| Compound | Case | Functional | Remark | C_Q (e²qQ/h) of ¹⁷O [MHz] |
|---|---|---|---|---|
| amorphous InGaZnO4 of low density (5.24 g/cm³) | O atom (bonded to 1 Ga and 3 Zn; 3.57 Å from the defect) at an O vacancy (charge +2; the missing O was bonded to 2 In and 2 Zn; nearest metals Zn at 2.3 Å, In at 2.5 Å, Zn at 3.1 Å, Ga at 3.3 Å and In at 3.3 Å) | LAK on r²SCAN geometries | such values missed their lab check; a learned potential made the glass | -3.22 |